Within r2SCAN, Li6NiN3 (P2) is found to have a site magnetic moment (max.) of 1.10 μ_B, a saturation magnetic polarisation J_s of 0.00 T and a ferromagnetic stabilization energy relative to the lowest competing magnetic order of -1 meV per magnetic atom. CrSeI (I41md) was studied in r2SCAN, where its site magnetic moment (max.) equals 3.01 μ_B, its saturation magnetic polarisation J_s equals 0.44 T and its ferromagnetic stabilization energy relative to the lowest competing magnetic order equals 48 meV per magnetic atom. tetragonal Sn₂MnO₆ (#136) was studied in PBE, where its site magnetic moment (max.) equals 2.45 μ_B, its saturation magnetic polarisation J_s equals 0.34 T and its ferromagnetic stabilization energy relative to the lowest competing magnetic order equals 0.0 meV per magnetic atom. KNiBr3 (Pnma) was studied in r²SCAN+U+rVV10, where its site magnetic moment (max.) equals 1.64 μ_B, its saturation magnetic polarisation J_s equals 0.00 T and its ferromagnetic stabilization energy relative to the lowest competing magnetic order equals -2 meV per magnetic atom.